Calculated properties

Task: estimate the r²SCAN+rVV10 result for V(110)/TiO2(101) (anatase structure) (remark: this method failed a lab check: a work of adhesion's change between two substrates).
Answer: work of separation 2.68 J/m², work of adhesion (at most twice the metal's surface energy) 2.68 J/m² and contact angle 94.8 degrees

Task: estimate the r2SCAN result for a ZrC contact to BeTe(110).
Answer: interface energy 0.542 J/m²

Task: estimate the r²SCAN+rVV10 result for F-43m ZnTe(110) on Ia-3d Y3Al5O12(110).
Answer: shortest distance across 1.93 Å

Q: What does r2SCAN give for boron in copper at 550 K?
A: The free energy of segregation to grain boundaries is -1.47 eV, the segregation energy at the deepest site is -1.69 eV and the volume added per dissolved atom is 10.3 Å³.

Q: What does r²SCAN+rVV10 give for tetragonal BaTiO3(110)/La2Si2O7(011)?
A: The work of separation is 1.09 J/m², the shortest distance across is 2.31 Å and the interface dipole is 1.68 eV.

Task: estimate the r2SCAN result for NbMo2BC [Cmcm].
Answer: bulk modulus 296 GPa

Q: What does r2SCAN give for ZrCuSiAs-type SmMnAsO?
A: The formation energy is -2.1 eV per atom.

Task: estimate the r2SCAN result for Al1 Hf6 Ru4 Y1 [P4/mmm].
Answer: bulk modulus 132 GPa